formula  system  method  remark  result
amorphous In-Ga oxide (In:Ga = 2:1)  15 O atoms (those within 4 Å of the defect) at an O vacancy holding one H (charge +1; as H on metal; the missing O was bonded to 2 In and 1 Ga; nearest metals Ga at 1.9 Å, In at 2.0 Å, In at 2.1 Å, Ga at 3.4 Å and In at 3.6 Å)  r²SCAN  not checked against measurements; a learned potential made the glass; without the cell's charged background, about 0.2 eV higher per unit of positive charge  average initial-state O 1s core-level binding energy shift relative to the same atoms in the defect-free structure 0.11 eV
hydrogen-covered Si(001) with a (2×1) reconstruction  reaction GeH3(g) + H* → GeH4(g) (abstraction by a radical) at a surface Si atom, 2.36 nm² supercell  HSE06-D3(BJ)//r2SCAN+rVV10  not checked against measurements  initial-state adsorption energy ΔE_ads (negative if energetically favourable) -0.35 eV; energy of the separated products relative to the separated reactants -0.28 eV; energy change on going from infinitely separated reactants to surface-bound products, before any desorb -0.54 eV; volatile by-product desorption energy 0.26 eV
strontium- and titanium-codoped wurtzite GaN, with 12.5% and 12.5% of cation sites occupied, respectively  zero external stress, random alloy modelled by one Ga36Sr6Ti6N48 SQS, no domain walls  PBEsol  not checked against measurements  elastic stiffness coefficient c11 (Voigt notation) 247 GPa; elastic stiffness coefficient c12 (Voigt notation) 121 GPa; elastic stiffness coefficient c13 (Voigt notation) 98 GPa; elastic stiffness coefficient c33 (Voigt notation) 261 GPa; elastic stiffness coefficient c44 (Voigt notation) 65 GPa
a-InGaZnO4 with OH coverage of 6.9 nm⁻²  surface Zn atom (bonded to 4 O; 1.1 Å below the adsorbate-free surface's top heavy atom) beside intact adsorbed MoF6, 0.86 nm⁻² coverage  r2SCAN+rVV10  one small patch, and a learned potential made the glass; the surface is metastable, as it has a lower form; at best metastable, as a reacted form is lower; a bond of the surface opens  shortest Zn–O bond length 1.83 Å; d_max(Zn–O) 2.24 Å
electron-induced cleavage of a free HNO3 molecule into neutral NO2, the OH⁺ fragment ion and 2 outgoing electrons  parent molecule: nitric acid  r2SCAN-D4//ωB97X-D3(BJ)  -  thermochemical threshold Eth(0 K) 15.02 eV
single Au atom on freestanding pristine monolayer 1T-HfSe2  -  HSE06+rVV10 on r2SCAN+rVV10 geometries  the same calculation in r2SCAN+rVV10 missed its lab check; may not be converged  E_ads at the most favorable site, referenced to the isolated atom, positive for binding 1.26 eV; ETS − E_free atom for penetration through the sheet 0.47 eV
SiBrI2 adspecies on the Si termination of TaSi2(10-12)  -  rev-vdW-DF2  -  nearest-neighbour Si_ads–Ta_surf distance 2.57 Å; nearest-neighbour I_ads–Si_surf distance 3.08 Å; nearest-neighbour I_ads–Ta_surf distance 3.10 Å; adsorbate Br–Si bond length 2.28 Å; longest silicon-iodine bond length in the adsorbate 2.71 Å
clean Ge(001)-(2×1) surface  reaction SiH3CH3(g) → SiH2CH3* + H* (dissociative adsorption; SiH2CH3 goes to the Ga atom and H to the Ge atom) at the two atoms of one dimer (bare Ge and bare Ga), 2.56 nm² surface cell  r2SCAN+rVV10  not checked against measurements; one fragment hasn't reached its own site; other bonds change too  reaction energy from separated reactants to product -0.04 eV